First-principles data

According to MS2, HgPbS2 (P3m1, No. 156) has an electron effective mass of 0.16 m_e.
According to r2SCAN meta-GGA, AgLi3Cl4 (R3m, No. 160) (+1% biaxial strain in the (0001) plane) has a volume of 22.1 Å³/atom.
According to r2SCAN meta-GGA, Mo2LaSi2C (P4/mmm, No. 123) has a calculated band gap of 0.00 eV.
At the SG4 level, GaSc2Y3N6 (Cmmm, No. 65) (remark: doubtful: the gap is so narrow that the bands may be inverted) shows an electron effective mass of 0.20 m_e.
At the BEEF-vdW level, SnMgSe2 (P63mc) (remark: without LO-TO splitting) shows a highest zone-center phonon of 293 cm-1.
According to DD-RSH-CAM, HgCd2MgS4 (Pm, No. 6) (-1.2% uniaxial strain along [001]) has a calculated band gap of 2.70 eV.
At the TM level, Cu3FrS2 (P-3m1, No. 164) shows a volume of 26.5 Å³/atom.
At the r2SCAN meta-GGA level, Sc2RbCl7 (Cmmm, No. 65) (+1.5% biaxial strain in the (001) plane) shows a longest distance from Rb to its first shell of neighbours of 3.496 Å and a strain normal to the (001) plane of -0.434 %.
According to HSE06 hybrid DFT, Mg3Ba2Si (R-3m, No. 166) has a calculated band gap of 0.00 eV.
According to r2SCAN meta-GGA, W4SnS3Se7 (P3m1, No. 156) (remark: doubtful: it includes the strain energy of another functional's geometry) has a formation energy of -0.34 eV/atom.
At the r2SCAN meta-GGA level, Ca2Ga4Se3S5 (Pm) shows an electron effective mass of 0.45 m_e.
According to r2SCAN meta-GGA, Lu3LaO6 (Pmn2_1, No. 31) (+1% biaxial strain in the (100) plane) has a static dielectric constant of 26.4.
According to MS2, CuAgBa2Sb2 (P-6m2, No. 187) (remark: doubtful: it includes the strain energy of another functional's geometry) has a formation energy of -0.74 eV/atom.
According to HISS, TiScMg (P4/nmm, No. 129) (on the lattice of MgScZr) has a density of states within about 0.2 eV of the Fermi level of 0.810 states/eV per atom.
At the DFT (PBEsol) level, Au5CuAs2 (I4/mmm, No. 139) shows a highest zone-centre vibration of the computed cell of 309.6 cm⁻¹.
At the DFT (PBEsol) level, FeMnV2 (Fm-3m, No. 225) shows a density of states within about 0.2 eV of the Fermi level of 1.126 states/eV per atom, a mean Fermi velocity of 2.292 10⁵ m/s, a spin polarisation near the Fermi level of 40.12 % and a largest spin moment on one atom of 0.436 μB.